First-principles data

* low-density amorphous structure of InGaZnO₄ at 5.24 grams per cubic centimetre, O atom (bonded to 1 Ga and 2 Zn; 3.21 Å from the defect) at interstitial H (charge +1; as a hydroxyl; nearest metals Ga at 2.4 Å, In at 2.6 Å, Zn at 2.7 Å, Ga at 2.9 Å and Zn at 3.4 Å): r2SCAN (remark: such values missed their lab check; a learned potential made the glass) ¹⁷O C_Q 4.66 MHz, asymmetry parameter η of the electric field gradient tensor 0.41
* hydroxylated m-HfO₂(1̄11) slab with 2.3 singly coordinated and 2.3 bridge-bonded OH groups per nm² of surface, C atom (in C7H9Ru; bonded to H, 2 C and Ru; one of 4 alike) of the adsorbed product of the step O-H* + Ru(EtCp)2 → O-Ru(EtCp)* + EtCpH, coverage = 0.76/nm2: PBEsol ΔSCF on r2SCAN+rVV10 geometries (remark: not checked against measurements; the product may have lower forms) core-level C 1s binding-energy shift (relative to C bonded to H, 2 C and Ru in gaseous Ru(EtCp)2, the lower in binding energy of 2 such) -0.08 eV
* theta-Al₂O₃, F_{O}-F_{O} associate, charge -1, spin 1/2, on the O site with 3 Al at a mean 1.83 Å and the O site with 3 Al at a mean 1.79 Å, about C1 symmetry, nucleus: Al with 5 O at 1.88 to 2.04 Å, 2.86 Å from the atom with the most spin: PBEsol on HSE06 geometries (remark: the isotropic part lacks core polarization) a_iso(²⁷Al) 549 MHz, ²⁷Al anisotropic hyperfine constant b (A∥ = a + 2b) 17.4 MHz
* indium gallium oxide (amorphous, 1 In per 5 Ga), Ga atom (bonded to 4 O; 2.70 Å from the defect) at interstitial H (charge +1; as a hydroxyl; nearest metals Ga at 2.4 Å, In at 2.6 Å, Ga at 2.7 Å, Ga at 2.9 Å and Ga at 3.0 Å): r2SCAN (remark: such values missed their lab check; a learned potential made the glass) gallium-71 quadrupolar coupling C_Q 14.2 MHz, asymmetry parameter η of the electric field gradient tensor 0.74